Relaxed structures from a DFT study of K on In's site in InAlP2 (P-4m2)

They can include metastable forms and reference structures, such as a clean host or a free molecule. Learned potentials proposed many of the starting structures, and made any amorphous part.

A periodic cell (Al12In11KP24, charge -1, atomic moments summing to 0.5 μB), relaxed in r2SCAN with forces of up to 0.15 eV/Å left:
48
Lattice="-4.0164 -8.0328 -5.6938 4.0164 -8.0328 5.6938 -8.0328 4.0164 5.6938" pbc="T T T"
Al -2.013 -10.11 -2.809
Al -6.126 -6.049 -2.748
Al -1.901 -5.961 -2.693
P -1.961 -8.048 -1.552
P -1.967 -12.135 -1.538
P -6.015 -8.083 -1.536
P -5.998 -4.008 -1.505
P -1.917 -3.95 -1.459
In -3.976 -8.043 -0.029
In -8.062 -4.075 -0.017
In -3.967 -4.038 0.033
P -3.962 -10.061 1.485
P 0.026 -9.992 1.538
P 0.017 -5.978 1.538
P -8.031 -6.075 1.564
P -4.004 -6.072 1.561
P -8.039 -2.052 1.55
P -3.99 -2.034 1.569
P 0.032 -1.981 1.663
P -0.011 -13.466 2.087
Al -5.957 -10.155 2.776
Al -1.99 -10.066 2.824
Al -1.979 -6.07 2.844
Al -6.009 -2.064 2.842
Al -6.022 -6.1 2.851
Al -1.958 -2.082 2.865
P -5.82 -12.171 3.917
P -6.004 -8.144 4.124
P -1.969 -8.081 4.129
P 2.105 -8.086 4.069
P -6.004 -4.077 4.131
P -6.001 -0.055 4.129
P -2 -4.084 4.16
In 0.138 -8.136 5.585
In -3.978 -8.091 5.664
In -8.009 -7.958 5.686
In -3.999 -4.085 5.702
In 0.029 -4.082 5.69
In -7.995 -3.96 5.706
In -4.008 -0.053 5.701
In -7.945 0.135 5.772
K -7.741 -11.498 5.896
P -3.985 -6.109 7.217
P 0.059 -6.144 7.159
P -3.992 -2.065 7.229
Al -1.933 -6.128 8.456
Al -5.986 -6.02 8.527
Al -6.018 -2.104 8.528

A periodic cell (Al24In23KP48, charge -2), relaxed in r2SCAN:
96
Lattice="0 8.0328 11.3876 8.0328 -12.0491 0 8.0328 12.0491 0" pbc="T T T"
In 8.037 -8.05 0.026
In 4.005 -4.012 0
In 8.036 -4.011 0.01
In 12.066 -4.014 0
In 8.033 8.011 0.04
K 8.046 11.926 0.055
P 8.035 -6.005 1.55
P 4.001 -2 1.545
P 12.06 -2.001 1.544
P 4.002 2 1.538
P 8.037 1.981 1.532
P 12.068 1.998 1.534
P 4.014 6.015 1.544
P 8.034 5.963 1.542
P 12.052 6.016 1.542
P 8.034 -2.005 1.553
P 8.039 -9.863 1.706
P 8.031 9.729 1.823
Al 6.01 -2.009 2.837
Al 10.053 -2.009 2.84
Al 6.019 1.989 2.812
Al 10.05 1.986 2.812
Al 6.024 6.009 2.842
Al 10.04 6.006 2.843
Al 6.025 -6.019 2.851
Al 10.04 -6.016 2.854
Al 1.989 2.064 2.864
Al 14.082 2.062 2.855
Al 6.018 9.977 2.896
Al 10.042 9.977 2.9
P 6.022 -4.01 4.144
P 2.002 0.01 4.109
P 6.016 0.002 4.129
P 10.053 0.001 4.133
P 14.073 0.01 4.103
P 6.045 3.986 4.112
P 10.027 3.982 4.112
P 10.047 -4.009 4.15
P 2.052 4.049 4.179
P 14.022 4.045 4.175
P 5.965 7.974 4.199
P 10.102 7.973 4.196
In 8.035 -8.021 5.674
In 8.033 -4.02 5.699
In 3.986 0.022 5.66
In 8.034 -0.002 5.674
In 12.089 0.026 5.655
In 4.064 4.003 5.687
In 8.036 4.008 5.685
In 12.009 4.005 5.685
In 8.034 8.014 5.666
In 12.08 7.999 5.75
In 8.036 12.052 5.671
In 3.989 7.998 5.755
P 8.034 -6.036 7.238
P 8.031 -1.995 7.223
P 4.02 2.003 7.248
P 8.035 2.004 7.241
P 12.049 2.007 7.247
P 4.046 5.963 7.245
P 8.033 6.013 7.241
P 12.02 5.966 7.244
P 8.036 10.032 7.217
P 4.043 10.084 7.192
P 12.024 10.077 7.193
P 8.036 14.061 7.231
Al 5.987 -2.013 8.492
Al 10.075 -2.008 8.488
Al 6.025 1.999 8.546
Al 10.042 2.001 8.546
Al 2.036 6.03 8.512
Al 6.031 6.025 8.549
Al 10.033 6.025 8.547
Al 14.028 6.03 8.513
Al 6.026 10.031 8.516
Al 10.04 10.033 8.52
Al 6.03 14.061 8.54
Al 10.037 14.063 8.542
P 2.186 8.045 9.615
P 13.898 8.04 9.624
P 6.043 -0.009 9.824
P 10.031 -0.008 9.823
P 1.994 4.021 9.837
P 6.028 4.012 9.843
P 10.045 4.013 9.842
P 14.074 4.017 9.835
P 6.037 8.034 9.833
P 10.032 8.034 9.834
P 6.023 12.038 9.821
P 10.046 12.041 9.824
In 3.977 8.034 11.337
In 12.096 8.032 11.334
In 8.035 8.017 11.368
In 4.006 12.038 11.374
In 8.033 12.015 11.37
In 12.066 12.039 11.373

A periodic cell (Al24In23KP48, atomic moments summing to 1 μB), relaxed in r2SCAN:
96
Lattice="0 8.0328 11.3876 8.0328 -12.0491 0 8.0328 12.0491 0" pbc="T T T"
In 4.006 -4.008 0.007
In 8.03 -4.005 0.007
In 7.96 -0.006 0.002
In 11.926 -0.01 0
In 4.013 4.009 0.002
In 8.051 8.038 0.009
K 15.538 0.069 0.104
P 4.015 -1.995 1.545
P 4.022 1.994 1.537
P 8.029 1.998 1.543
P 12.06 2.006 1.539
P 4.014 6.022 1.548
P 8.023 6.008 1.545
P 12.043 6.021 1.546
P 8.031 -6.013 1.557
P 8.033 -2.005 1.56
P 12.063 -2.014 1.553
P 8.06 -9.732 1.822
P 8.053 9.825 1.765
Al 6.012 -6.021 2.846
Al 6.014 -2.002 2.841
Al 6.02 2.001 2.835
Al 10.035 1.991 2.832
Al 6.017 6.014 2.849
Al 10.031 6.014 2.84
Al 10.045 -6.016 2.854
Al 10.044 -2.008 2.852
Al 2.082 2.039 2.914
Al 14.025 2.044 2.917
Al 6.018 9.993 2.908
Al 10.082 10.012 2.895
P 6.021 -4.013 4.136
P 2.01 0.002 4.146
P 6.026 0.004 4.138
P 10.049 0 4.141
P 14.059 -0.003 4.141
P 6.024 4.002 4.135
P 10.015 3.995 4.117
P 10.038 -4.012 4.15
P 14.026 4.05 4.186
P 2.046 4.052 4.188
P 5.986 7.99 4.189
P 10.059 7.993 4.173
In 8.02 -4.017 5.692
In 4.011 0.039 5.675
In 8.036 0.007 5.684
In 12.055 0.004 5.695
In 0.007 4.016 5.693
In 4.051 4.028 5.725
In 8.023 4.008 5.691
In 11.994 3.989 5.685
In 3.99 8.015 5.738
In 8.028 8.021 5.692
In 12.06 8.015 5.702
In 8.034 12.053 5.694
P 8.039 -6.031 7.235
P 8.039 -2 7.224
P 8.036 2.007 7.247
P 8.013 6.013 7.244
P 12 5.991 7.221
P 8.014 10.037 7.233
P 4.012 10.054 7.233
P 12.002 10.065 7.192
P 8.035 14.058 7.245
P 4.022 2.011 7.26
P 12.045 2.004 7.252
P 4.011 6.011 7.272
Al 5.996 -1.933 8.434
Al 14.035 5.932 8.449
Al 10.051 -2.065 8.547
Al 6.031 2.013 8.547
Al 10.039 1.998 8.548
Al 10.008 6.012 8.542
Al 6.007 10.03 8.537
Al 10.014 10.05 8.527
Al 6.027 14.047 8.54
Al 10.04 14.066 8.548
Al 6.012 6.029 8.557
Al 2.009 6.075 8.57
P 13.581 8.025 9.438
P 6.029 -0.005 9.837
P 10.052 -0.02 9.821
P 2.007 4.027 9.832
P 6.023 4.015 9.848
P 10.037 4.01 9.842
P 14.067 4.003 9.843
P 1.912 8.039 9.817
P 5.971 8.034 9.844
P 9.951 8.033 9.818
P 6.021 12.04 9.832
P 10.034 12.047 9.834
In 3.893 8.03 11.335
In 8.057 0.022 11.367
In 12.05 4.012 11.386
In 8.024 12.038 11.382
In 12.045 12.053 11.378

A periodic cell (Al24In23KP48, charge +2, atomic moments summing to 1 μB), relaxed in r2SCAN:
96
Lattice="0 8.0328 11.3876 8.0328 -12.0491 0 8.0328 12.0491 0" pbc="T T T"
In 4.037 -3.982 0.003
In 8.041 -4.035 0.033
In 12.061 -3.999 0.015
In 4.012 4.046 0.008
In 8.047 4.039 0.011
In 12.04 4.046 0.022
In 7.969 -8.127 0.118
In 8.164 -0.026 0.061
In 12.062 0.033 0.093
P 7.998 -10.218 1.54
P 3.985 -1.94 1.503
P 3.982 2.04 1.543
P 8.052 2.016 1.546
P 8.03 -6.045 1.578
P 8.039 -2.028 1.589
P 12.041 -2.003 1.58
P 12.066 2.048 1.598
P 4.019 6.048 1.557
P 8.05 6.061 1.55
P 12.054 6.063 1.553
P 8.006 9.915 1.76
Al 5.998 -1.968 2.831
Al 1.933 2.01 2.823
Al 6.021 2.028 2.801
Al 6.029 6.051 2.833
Al 6.02 -6.002 2.861
Al 10.043 -6.031 2.855
Al 10.038 -2.032 2.868
Al 10.039 2.041 2.852
Al 14.1 2.025 2.864
Al 10.058 6.052 2.85
Al 5.963 10.052 2.925
Al 10.073 10.081 2.904
P 6.015 -3.977 4.131
P 5.977 0.042 4.111
P 9.973 -0.005 4.147
P 2.019 4.01 4.133
P 6.08 4.023 4.082
P 10.051 4.035 4.145
P 10.048 -4.023 4.164
P 1.994 0.037 4.166
P 14.059 0 4.217
P 14.073 4.036 4.163
P 6.051 8.036 4.17
P 10.061 8.049 4.154
In 11.988 0.226 5.59
In 4.074 3.913 5.595
In 8.021 -3.976 5.677
In 3.995 0.031 5.696
In 7.947 0.093 5.672
In 8.043 4.048 5.682
In 12.058 4.002 5.684
In 0.025 4.051 5.698
In 4.041 7.94 5.658
In 12.064 8.036 5.698
In 8.064 8.055 5.711
In 8.056 12.078 5.751
P 4.192 5.903 7.126
P 8.091 -5.961 7.25
P 7.914 -1.931 7.192
P 8.014 2.062 7.249
P 8.101 6.04 7.238
P 12.067 6.009 7.225
P 11.996 10.061 7.217
P 4.027 2.015 7.261
P 12.031 2.009 7.326
P 8.027 10.054 7.267
P 8.043 14.106 7.265
P 3.913 9.608 7.637
Al 2.197 6.04 8.315
Al 5.938 -1.905 8.511
Al 9.82 -1.667 8.499
Al 6.12 5.996 8.542
Al 14.072 5.983 8.49
Al 6.023 2.028 8.565
Al 9.982 2.096 8.582
Al 10.081 6.063 8.557
Al 10.032 10.096 8.566
Al 6.055 14.056 8.571
Al 10.052 14.139 8.553
Al 6.105 9.995 8.657
P 2.777 8.35 9.124
P 13.791 8.057 9.641
P 14.07 4.029 9.848
P 2.042 4.163 9.818
P 10.109 8.075 9.841
P 10.045 12.118 9.847
P 6.021 0.028 9.871
P 9.97 0.148 9.929
P 6.052 4.021 9.86
P 10.048 4.083 9.869
P 6.207 7.976 9.877
P 6.026 12.047 9.858
K 0.475 7.698 10.814
In 4.186 8.117 11.356
In 8.056 16.102 11.38

A periodic cell (Al24In23KP48, charge -1, atomic moments summing to 0.5 μB), relaxed in r2SCAN:
96
Lattice="0 8.0328 11.3876 8.0328 -12.0491 0 8.0328 12.0491 0" pbc="T T T"
In 4.004 -4.006 0.005
In 8.035 -3.965 0.004
In 12.068 -4.005 0.005
In 4.016 4.018 0.009
In 8.033 4.024 0.003
In 12.054 4.019 0.008
In 8.036 8.08 0.037
K 8.061 -11.623 0.28
P 4.012 1.991 1.535
P 8.033 2.012 1.546
P 12.05 1.989 1.531
P 8.035 6.02 1.546
P 8.035 -5.953 1.577
P 3.999 -2 1.552
P 8.034 -1.981 1.566
P 12.064 -1.999 1.552
P 4.022 6.027 1.556
P 12.045 6.028 1.557
P 8.032 9.956 1.657
P 8.031 -9.435 2.019
Al 6.006 -2 2.842
Al 10.058 -1.998 2.844
Al 6.023 1.995 2.833
Al 10.041 1.994 2.834
Al 6.007 -5.995 2.866
Al 10.059 -5.993 2.867
Al 6.035 6.019 2.852
Al 10.03 6.019 2.855
Al 6.053 9.988 2.857
Al 10.009 9.99 2.86
Al 2.104 2.071 2.962
Al 13.957 2.067 2.953
P 2 0.001 4.129
P 6.021 0.004 4.142
P 10.048 0.005 4.146
P 14.068 -0.001 4.123
P 6.042 3.997 4.127
P 10.029 3.996 4.128
P 6.019 -3.995 4.157
P 10.05 -3.994 4.16
P 2.06 4.082 4.222
P 14.013 4.076 4.217
P 6 8 4.18
P 10.07 8.002 4.179
In 8.033 -4.015 5.706
In 4.002 0.015 5.68
In 8.033 -0.007 5.693
In 12.07 0.018 5.68
In 0.002 4.033 5.718
In 4.087 4.025 5.732
In 8.035 4.011 5.698
In 11.985 4.024 5.732
In 4.013 8.019 5.735
In 8.035 8.019 5.688
In 12.057 8.021 5.734
In 8.033 12.059 5.693
P 8.033 -6.024 7.249
P 8.031 -2.002 7.24
P 8.033 10.038 7.232
P 4.043 10.072 7.219
P 12.024 10.069 7.22
P 4.023 2.002 7.259
P 8.032 2.003 7.25
P 12.042 2.006 7.261
P 4.042 6.006 7.264
P 8.033 6.016 7.252
P 12.027 6.008 7.262
P 8.035 14.058 7.253
Al 5.993 -2.065 8.513
Al 10.069 -2.056 8.508
Al 2.023 6.025 8.533
Al 14.041 6.032 8.538
Al 6.029 10.038 8.538
Al 10.034 10.037 8.538
Al 6.027 1.996 8.556
Al 10.036 1.999 8.555
Al 6.033 6.031 8.56
Al 10.032 6.031 8.558
Al 6.024 14.063 8.555
Al 10.042 14.061 8.557
P 2.072 8.013 9.705
P 14.021 8.012 9.724
P 6.022 -0.031 9.832
P 10.049 -0.028 9.831
P 2 4.015 9.841
P 6.024 4.013 9.847
P 10.046 4.013 9.847
P 14.072 4.016 9.84
P 6.034 8.041 9.847
P 10.034 8.039 9.846
P 6.024 12.045 9.84
P 10.044 12.044 9.841
In 3.962 8.011 11.327
In 12.11 8.01 11.321
In 8.036 0.12 11.357
In 8.034 8.046 11.385

A periodic cell (Al24In23KP48, charge +1, atomic moments summing to 0.5 μB), relaxed in r2SCAN:
96
Lattice="0 8.0328 11.3876 8.0328 -12.0491 0 8.0328 12.0491 0" pbc="T T T"
In 8.045 -4.033 0.031
In 12.076 -3.982 0.012
In 8.208 -0.017 0.042
In 12.062 4.035 0.012
In 7.962 -8.141 0.12
P 12.04 -1.962 1.542
P 3.977 -1.919 1.484
P 8.064 2.015 1.537
P 3.981 2.053 1.538
P 8.051 6.05 1.534
P 4.025 6.05 1.545
P 12.059 6.065 1.543
P 8.008 -10.196 1.571
P 8.029 -6.046 1.57
P 8.035 -2.016 1.577
P 12.081 2.015 1.558
P 7.987 9.816 1.823
Al 10.046 -6.019 2.84
Al 5.993 -1.957 2.822
Al 10.048 -2.013 2.842
Al 1.927 2.039 2.837
Al 6.028 2.032 2.789
Al 10.069 2.035 2.828
Al 6.034 6.045 2.823
Al 10.061 6.047 2.837
Al 6.023 -5.991 2.86
Al 14.094 2.034 2.854
Al 5.922 10.052 2.929
Al 10.079 10.075 2.922
P 6.008 -3.963 4.124
P 10.057 -4.007 4.141
P 9.979 0.002 4.14
P 5.97 0.053 4.103
P 2.033 4.034 4.137
P 6.085 4.021 4.08
P 10.071 4.03 4.129
P 2.006 0.044 4.165
P 14.041 0.002 4.217
P 14.069 4.044 4.157
P 6.05 8.028 4.165
P 10.08 8.039 4.156
In 11.979 0.194 5.622
In 4.081 3.918 5.599
In 8.057 -7.978 5.684
In 8.03 -3.968 5.662
In 4.003 0.013 5.715
In 7.946 0.091 5.659
In 8.062 4.049 5.668
In 12.065 4.023 5.693
In 4.038 7.941 5.652
In 12.074 8.033 5.724
In 8.068 8.059 5.701
In 8.051 12.087 5.733
P 4.185 5.907 7.127
P 8.081 -5.955 7.227
P 7.902 -1.923 7.167
P 8.011 2.064 7.239
P 8.106 6.042 7.226
P 12.086 6.01 7.245
P 12.026 10.055 7.237
P 8.042 14.117 7.25
P 4.025 2.017 7.262
P 12.03 2.015 7.322
P 8.045 10.062 7.25
P 3.922 9.646 7.598
Al 2.172 6.064 8.293
Al 9.783 -1.673 8.498
Al 6.123 5.997 8.528
Al 10.093 6.081 8.549
Al 10.045 14.146 8.549
Al 5.961 -2.037 8.574
Al 6.024 2.007 8.569
Al 9.98 2.107 8.576
Al 14.081 6.12 8.55
Al 6.115 10.007 8.627
Al 10.051 10.083 8.557
Al 6.054 14.076 8.566
P 2.799 8.381 9.09
P 6.034 -0.006 9.85
P 6.052 4.02 9.849
P 14.06 4.061 9.814
P 2.031 4.18 9.811
P 6.247 7.987 9.849
P 10.156 8.079 9.847
P 14.209 8.059 9.83
P 6.031 12.053 9.845
P 10.058 12.116 9.834
P 9.959 0.154 9.915
P 10.053 4.094 9.864
K 0.819 7.662 11.092
In 4.251 8.146 11.333
In 12.227 8.07 11.343
In 4.029 4.056 11.378
In 4.008 12.085 11.375
In 8.057 12.063 11.383
In 8.025 16.086 11.357

A periodic cell (Al24In23KP48, charge -2), relaxed in r2SCAN:
96
Lattice="0 8.0328 11.3876 8.0328 -12.0491 0 8.0328 12.0491 0" pbc="T T T"
In 8.038 -7.997 0.031
In 4.006 -4.013 0.007
In 8.036 -3.98 0.021
In 12.066 -4.013 0.005
In 8.026 0.009 -0.001
In 4.006 4.008 0.001
In 12.066 4.009 0
In 8.036 8.055 0.042
K 7.988 -11.885 0.128
P 4.007 1.997 1.546
P 8.037 2.005 1.547
P 12.068 1.992 1.54
P 8.034 5.998 1.545
P 8.036 -5.967 1.563
P 4.002 -2.004 1.553
P 8.035 -1.982 1.568
P 12.065 -2.003 1.552
P 4.019 6.02 1.554
P 12.049 6.02 1.555
P 8.035 9.866 1.727
P 8.041 -9.659 1.864
Al 6.008 -2.004 2.846
Al 10.058 -2.003 2.848
Al 6.02 1.993 2.826
Al 10.052 1.99 2.825
Al 6.022 -6.016 2.865
Al 10.046 -6.012 2.866
Al 2.023 2.076 2.903
Al 14.053 2.074 2.897
Al 6.031 6.01 2.851
Al 10.034 6.01 2.85
Al 6.042 9.984 2.881
Al 10.025 9.987 2.884
P 2.005 0.009 4.119
P 6.019 0.004 4.142
P 10.053 0.004 4.145
P 14.069 0.006 4.116
P 6.047 3.99 4.126
P 10.023 3.987 4.122
P 6.018 -4.005 4.156
P 10.05 -4.003 4.16
P 2.082 4.065 4.213
P 13.996 4.058 4.21
P 5.988 7.986 4.189
P 10.081 7.986 4.187
In 8.038 -8.024 5.672
In 8.032 -4.024 5.708
In 3.989 0.026 5.671
In 8.035 -0.006 5.689
In 12.084 0.024 5.674
In 4.083 4.025 5.724
In 8.037 4.007 5.697
In 11.987 4.018 5.716
In 4.006 8.01 5.747
In 8.035 8.014 5.682
In 12.063 8.012 5.745
In 8.037 12.055 5.678
P 8.033 -6.043 7.242
P 8.032 -2.002 7.236
P 8.032 10.035 7.225
P 4.043 10.078 7.21
P 12.016 10.08 7.204
P 8.038 14.061 7.24
P 4.029 2.006 7.261
P 8.035 2.002 7.253
P 12.042 2.007 7.261
P 4.052 5.992 7.266
P 8.031 6.013 7.252
P 12.007 5.988 7.255
Al 5.982 -2.032 8.497
Al 10.074 -2.035 8.506
Al 2.03 6.026 8.525
Al 14.027 6.016 8.514
Al 6.027 10.034 8.532
Al 10.033 10.036 8.532
Al 6.029 14.06 8.545
Al 10.041 14.061 8.55
Al 6.029 1.993 8.563
Al 10.039 1.995 8.562
Al 6.034 6.032 8.566
Al 10.027 6.03 8.562
P 13.9 8.018 9.631
P 2.125 8.024 9.665
P 6.042 -0.024 9.836
P 10.033 -0.021 9.835
P 1.998 4.015 9.841
P 14.074 4.011 9.839
P 6.03 8.041 9.85
P 10.021 8.04 9.847
P 6.023 12.042 9.834
P 10.048 12.042 9.837
P 6.03 4.014 9.851
P 10.042 4.014 9.851
In 3.961 8.027 11.343
In 12.09 8.022 11.335
In 8.034 12.041 11.384

A periodic cell (Al24In23KP48, charge -2), relaxed in r2SCAN:
96
Lattice="0 8.0328 11.3876 8.0328 -12.0491 0 8.0328 12.0491 0" pbc="T T T"
In 8.038 -8.026 0.034
In 4.006 -4.011 0.007
In 8.036 -3.997 0.02
In 12.067 -4.012 0.005
In 8.035 8.031 0.046
K 8.024 12.046 0.1
P 4.004 2 1.547
P 8.037 1.993 1.544
P 12.068 1.996 1.542
P 8.033 5.98 1.549
P 8.035 -5.987 1.562
P 4 -2.001 1.554
P 8.035 -1.995 1.565
P 12.063 -2.002 1.551
P 4.017 6.019 1.552
P 12.05 6.019 1.551
P 8.042 -9.776 1.779
P 8.033 9.782 1.793
Al 6.009 -2.006 2.845
Al 10.056 -2.005 2.848
Al 6.02 1.991 2.823
Al 10.052 1.988 2.823
Al 6.023 -6.017 2.861
Al 10.044 -6.013 2.864
Al 2.006 2.073 2.89
Al 14.07 2.07 2.88
Al 6.027 6.011 2.852
Al 10.037 6.008 2.851
Al 6.027 9.979 2.897
Al 10.036 9.981 2.903
P 2.002 0.011 4.121
P 6.018 0.003 4.139
P 10.054 0.003 4.144
P 14.072 0.009 4.114
P 6.048 3.989 4.123
P 10.025 3.985 4.122
P 6.021 -4.007 4.153
P 10.047 -4.005 4.159
P 2.068 4.06 4.202
P 14.01 4.053 4.197
P 5.974 7.979 4.203
P 10.095 7.978 4.2
In 8.037 -8.022 5.679
In 8.032 -4.019 5.707
In 3.989 0.026 5.671
In 8.035 -0.002 5.685
In 12.088 0.027 5.669
In 4.076 4.013 5.71
In 8.037 4.009 5.695
In 11.998 4.011 5.705
In 8.035 8.015 5.68
In 8.036 12.053 5.681
In 3.994 8.003 5.757
In 12.076 8.003 5.754
P 8.033 -6.037 7.244
P 8.032 -1.997 7.233
P 8.035 10.034 7.227
P 4.042 10.082 7.204
P 12.022 10.079 7.202
P 8.037 14.061 7.24
P 4.024 2.006 7.259
P 8.035 2.005 7.251
P 12.045 2.008 7.259
P 4.048 5.976 7.261
P 8.033 6.013 7.252
P 12.016 5.976 7.255
Al 5.986 -2.02 8.5
Al 10.074 -2.018 8.5
Al 2.032 6.029 8.524
Al 14.03 6.025 8.519
Al 6.026 10.033 8.528
Al 10.038 10.035 8.53
Al 6.03 14.061 8.547
Al 6.028 1.997 8.559
Al 10.04 1.999 8.559
Al 6.032 6.03 8.562
Al 10.032 6.029 8.559
Al 10.039 14.062 8.55
P 2.158 8.037 9.642
P 13.903 8.032 9.633
P 6.043 -0.014 9.835
P 10.033 -0.013 9.834
P 1.996 4.018 9.844
P 6.029 4.014 9.85
P 14.076 4.015 9.841
P 6.034 8.039 9.847
P 10.028 8.038 9.845
P 6.024 12.04 9.831
P 10.046 12.042 9.836
P 10.043 4.015 9.851
In 3.969 8.032 11.344
In 12.095 8.029 11.339
In 8.032 8.029 11.383
In 4.008 12.04 11.385
In 8.033 12.028 11.382
In 12.066 12.04 11.384

A periodic cell (Al12In11KP24, charge -2), relaxed in r2SCAN with forces of up to 0.11 eV/Å left:
48
Lattice="-4.0164 -8.0328 -5.6938 4.0164 -8.0328 5.6938 -8.0328 4.0164 5.6938" pbc="T T T"
Al -2.021 -10.108 -2.774
Al -6.054 -5.988 -2.775
Al -1.977 -5.956 -2.734
P -1.965 -8.033 -1.553
P -1.974 -12.136 -1.524
P -6.034 -8.042 -1.536
P -6.055 -3.987 -1.463
P -1.926 -3.959 -1.464
In 0.008 -12.068 0.031
In -3.984 -8.022 -0.041
In 0.007 -7.992 0.028
In -8.088 -4.017 0.01
In -3.987 -4.016 -0.003
In 0.05 -3.879 0.079
P -3.976 -10.035 1.478
P -0.012 -10.02 1.504
P -0.017 -5.975 1.524
P -8.06 -6.043 1.574
P -4.028 -6.039 1.554
P -8.056 -2.016 1.583
P -4.001 -2.022 1.575
P 0.013 -2.057 1.742
P 0.009 -13.62 1.967
Al -5.972 -10.112 2.778
Al -2.002 -10.073 2.832
Al 1.97 -6.094 2.827
Al -2.008 -6.049 2.842
Al -6.044 -6.07 2.852
Al -1.991 -2.06 2.898
Al -6.022 -2.027 2.85
P -5.803 -12.121 3.893
P 1.986 -8.091 3.992
P -6.03 -8.107 4.121
P -1.999 -8.066 4.123
P -6.025 -4.047 4.139
P -6.015 -0.017 4.142
P -2.032 -4.074 4.183
In 0.101 -8.107 5.602
In -4.007 -8.078 5.665
In -4.029 -4.066 5.723
In 0.017 -4.073 5.699
In -4.013 -0.018 5.707
K -7.868 -11.742 5.81
P -4.013 -6.093 7.23
P 0.057 -6.125 7.183
P -4.02 -2.034 7.24
Al -6.048 -6.05 8.505
Al -1.948 -6.083 8.466

A periodic cell (Al24In23KP48, charge -2), relaxed in r2SCAN:
96
Lattice="0 8.0328 11.3876 8.0328 -12.0491 0 8.0328 12.0491 0" pbc="T T T"
In 8.035 -7.987 0.03
In 4.006 -4.011 0.002
In 8.036 -3.97 0.02
In 12.068 -4.009 0.006
In 8.047 0.015 -0.001
In 4.007 4.007 0.002
In 12.066 4.009 0.003
In 8.034 8.07 0.041
K 0.109 0.233 0.13
P 4.002 1.993 1.543
P 8.039 2.009 1.547
P 12.058 1.991 1.539
P 8.037 6.007 1.541
P 8.038 -5.956 1.562
P 3.997 -2.002 1.552
P 8.036 -1.975 1.57
P 12.061 -2 1.554
P 4.019 6.021 1.553
P 12.051 6.024 1.554
P 8.025 9.905 1.702
P 8.028 -9.617 1.893
Al 6.006 -2.002 2.844
Al 6.019 1.992 2.821
Al 10.05 1.999 2.83
Al 6.033 6.013 2.847
Al 6.023 -6.017 2.865
Al 10.047 -6.012 2.867
Al 10.057 -2.001 2.852
Al 2.02 2.082 2.908
Al 14.037 2.073 2.897
Al 10.035 6.014 2.85
Al 6.041 9.99 2.876
Al 10.012 9.994 2.878
P 2.007 0.012 4.122
P 6.02 0.004 4.139
P 10.05 0.009 4.145
P 14.067 0.01 4.114
P 6.054 3.989 4.117
P 10.03 3.996 4.13
P 6.023 -4.003 4.153
P 10.052 -4.003 4.162
P 2.087 4.067 4.217
P 13.992 4.059 4.213
P 5.992 7.989 4.184
P 10.08 7.994 4.182
In 8.036 -8.025 5.668
In 8.035 -4.024 5.709
In 3.994 0.02 5.676
In 8.033 -0.006 5.689
In 12.085 0.037 5.667
In 4.094 4.016 5.716
In 8.039 4.009 5.697
In 11.994 4.034 5.731
In 4.011 8.012 5.747
In 8.036 8.017 5.683
In 12.065 8.02 5.737
In 8.035 12.057 5.676
P 8.036 -6.046 7.239
P 8.036 -2.002 7.236
P 8.04 10.037 7.225
P 4.054 10.091 7.198
P 12.028 10.074 7.216
P 8.038 14.061 7.238
P 4.027 2.002 7.259
P 8.032 2.002 7.251
P 12.039 2.014 7.262
P 4.066 5.981 7.253
P 8.036 6.016 7.253
P 12.017 6.009 7.266
Al 5.994 -2.045 8.514
Al 10.085 -2.026 8.49
Al 2.04 6.014 8.508
Al 14.039 6.031 8.528
Al 6.034 10.039 8.529
Al 10.039 10.035 8.536
Al 6.028 14.063 8.543
Al 10.041 14.06 8.549
Al 6.027 1.992 8.562
Al 10.036 1.996 8.561
Al 6.039 6.034 8.565
Al 10.033 6.033 8.565
P 2.2 8.02 9.611
P 13.984 8.019 9.691
P 6.04 -0.024 9.837
P 10.032 -0.022 9.836
P 1.997 4.015 9.838
P 6.03 4.015 9.848
P 14.075 4.014 9.837
P 6.052 8.046 9.847
P 6.023 12.046 9.834
P 10.049 12.043 9.839
P 10.044 4.015 9.852
P 10.044 8.041 9.851
In 3.988 8.022 11.337
In 12.12 8.022 11.336
In 8.034 12.046 11.384
